Computed values

rev-vdW-DF2 run on reaction Rh(CH₂CHCH₂)* + O* → Rh(CH₂CHCH)* + OH* on the Rh(111) surface finished: C-H distance in the transition state (breaking bond) = 1.38 Å, H-O distance in the transition state (forming bond) = 1.26 Å, magnitude of the transition state's imaginary frequency (rigid slab) = 1500 cm-1, net Bader charge on the adsorbate in the transition state = -0.57 e, zero-point correction to the forward barrier = -0.18 eV
rev-vdW-DF2 run on surface reaction CH₄_ads → CH₃_ads + H_ads on RhAl(110), Al/Rh termination finished: C-H distance in the transition state (breaking bond) = 1.60 Å, magnitude of the transition state's imaginary frequency (rigid slab) = 966 cm-1, net Bader charge on the adsorbate in the transition state = -0.12 e, zero-point correction to the forward barrier = -0.12 eV